DFT results

compound  system  method  remark  result
gas-phase electron-impact dissociative ionization C2H6 + e⁻ → H⁺ + C2H5 + 2e⁻  parent molecule: ethane  ωB97M-V//ωB97X-D3(BJ)  -  reaction threshold energy from thermochemistry at 0 K 17.72 eV
gas-phase dissociative ionization e⁻ + Me2SO → CH3S(O)CH2⁺ (rearranged) + H + 2 e⁻  parent molecule: dimethyl sulfoxide  CCSD(T)//ωB97X-D3(BJ)  not checked against measurements  reaction threshold energy from thermochemistry at 0 K 11.53 eV
gaseous In(C5Me5)  name: (pentamethylcyclopentadienyl)indium  r²SCAN-D4//ωB97X-D3(BJ)  not checked against measurements  vertical IE 7.22 eV; adiabatic IP 6.75 eV
dissociation of Al(CH3CH(CH2)CH3)F* into AlF* and CH3CH(CH2)CH3* on Al-terminated γ-TiAl(110)  -  rev-vdW-DF2  -  length of the breaking Al-C bond in the transition state 2.68 Å; absolute value of the transition-state imaginary frequency, frozen slab 39 cm-1; net Bader charge on the adsorbate in the activated complex -0.94 e; change in forward activation energy on including zero-point energy -0.01 eV
adsorbed P atoms on the Si-terminated IrSi(011) facet (b < a < c setting)  1.57 nm² cell  optB88-vdW//rev-vdW-DF2  not checked against measurements; lies above a mixture of thinner and denser layers in rev-vdW-DF2  average formation energy per adsorbate with respect to PH3 and H2 gases, 2.5 adsorbates/nm² -0.69 eV; average formation energy per adsorbate with respect to PH3 and H2 gases, 12.7 adsorbates/nm² -0.65 eV
a Si dangling bond (backed by three O) near the interface of SiO2 on Si(001) (model 3)  3.6 Å into the amorphous SiO2 from interface 2, total charge 0, reaction: Si• + H2 → Si-H + H  RPBE + transition-state theory with a kT/h prefactor  one path at one site in one model; the same calculation in HSE06 missed its lab check  log10(k_forward [s⁻¹]), ZPE included, at 125 °C 7.5; log10(k_forward [s⁻¹]), ZPE included, at 400 °C 9.9
a shorted capacitor of wurtzite Al0.67Sc0.33N (0001) between Al(111) electrodes  8 cation planes thick, ordered alloy with zigzag chains of the rarer cation, fcc Al strained to fit the film, abrupt single-domain model, with 1/3 O added for each outermost cation at its top interface  RPBE on r²SCAN+rVV10 geometries  not checked against measurements; an electrode reconstructed; such voltages were far off in lab checks, mostly with the wrong sign  built-in voltage (ΦBn,top − ΦBn,bottom)/q at D = 0 0.39 V
SiO2 (amorphous, surface OH: 4.1 nm⁻²)  band of the Si-O stretch of OH bonded to Si (mixed with the motion of the slab's own bonds; the lower in wavenumber of 2 such; one mode per cell) at the reacting site before the step O-H* + SiH2I2 → O-SiH2I* + HI, 1.5 nm² cell  r²SCAN+rVV10  not checked against measurements; one small patch, and a learned potential made the glass; less sure, as it couples to atoms that were held  IIR per cell (E ⊥ surface) 10 km/mol
InGaZnO4 (amorphous, low density, 4.75 g/cm³)  O atom (bonded to 2 In and 2 Zn; 3.45 Å from the defect) at an O vacancy (charge 0; the missing O was bonded to 1 In, 1 Ga and 1 Zn; nearest metals In at 1.6 Å, Ga at 1.7 Å, Zn at 1.8 Å, In at 3.7 Å and Zn at 4.0 Å)  LAK on r²SCAN geometries  such values missed their lab check; a learned potential made the glass  ¹⁷O quadrupole coupling C_Q (eQV_zz/h) 1.81 MHz
amorphous Co80Si20 (a-Co80Si20)  melt-quenched, begun with parallel moments  DFT (PBEsol)  a learned potential made the glass  typical nearest-neighbor distance rNN among Si atoms 2.83 Å; typical distance from Si to its nearest Co neighbor 2.24 Å; typical nearest-neighbor distance rNN among Co atoms 2.32 Å
otherwise H-covered Si(001)-2×1, with its top three layers of Ge  reaction Cl* + H* → HCl(g) (recombinative desorption; both atoms leave one Ge atom) with both atoms from the first of two neighbouring top atoms that aren't dimerised (GeH-Cl and GeH-H), 2.36 nm² cell  RPBE//r²SCAN+rVV10  not checked against measurements  ΔE to the non-interacting products (reaction energy) 0.72 eV; energy change of reaction up to the adsorbed products 0.68 eV; E_des (product) 0.04 eV
gaseous Mg(SiH3)2⁺  doublet, cation of: bis(silyl)magnesium  ωB97X-D3(BJ)  -  Mg(center)–Si(ligand) distance 2.677 Å; angle between two Mg–Si bonds 180 deg
sinoite (disilicon dinitride oxide)  Ti_Si defect, charge -1, spin 1/2, about C1 symmetry, nucleus: Ti with 1 O at 1.84 Å and 3 N at 1.95 to 1.97 Å, part of the defect and with the most spin  DD-PBE0 on HSE06 geometries  -  Voronoi spin population of the atom 0.882 electrons
fcc Rh(111) / 4 atomic planes of fcc Al(111) / fcc Rh(111) junction  listed from the bottom up, strained by up to 3.2%, close-packed rows parallel, the two leads aligned  RPBE  the same calculation in r2SCAN missed its lab check; an idealized interface  work of adhesion between the aluminum and the upper rhodium 4.29 J/m2
hydrogen transfer from adsorbed Si2H6 to the Si-terminated HfSi(210) surface (b < c < a setting) to form adsorbed SiH3SiH2  -  harmonic transition-state theory on rev-vdW-DF2  this method missed its lab check on barriers  log₁₀ of the forward rate constant kf (s⁻¹) at 200 °C 11.4; log₁₀ of the forward rate constant kf (s⁻¹) at 300 °C 11.8; log₁₀ of the forward rate constant kf (s⁻¹) at 400 °C 12.0; base-10 logarithm of the per-site reverse rate constant in s⁻¹ at 300 °C and unit coverages 7.5; log10 γ at 300 °C, γ = reaction probability per gas-surface collision 0.0
monoclinic (P21/c) Hf0.5Zr0.5O2 with Sc on 6.25% of cation sites and F on 3.12% of anion sites  stress-free, one quasi-random Hf15Zr15Sc2O62F2 cell  DFT-LDA  -  mean strain-clamped static permittivity, electronic plus ionic 18.0; smallest principal static relative permittivity, strain-clamped 14.9; intermediate principal static dielectric constant at constant strain 18.8; highest principal static k value at fixed strain 20.3